DFT results

PBEsol gives InGa2Al2As5 in Cm (remark: doubtful: the cell and its end members may not have kept one structure) a ΔH_mix relative to In3Al2As5 (C2/m) and Ga3Al2As5 (C2/m) of 5.804 meV/atom.
PBEsol predicts that In2GaAl2As5 in C2/m (remark: doubtful: the cell and its end members may not have kept one structure) has a ΔH_mix relative to In3Al2As5 (C2/m) and Ga3Al2As5 (C2/m) of 7.110 meV/atom.